## Hg3S2Se in #119
Stillinger-Weber (force field) results
ΔE relative to the P-4m2 ordered structure (22% unlike pairs): -0.183 meV/atom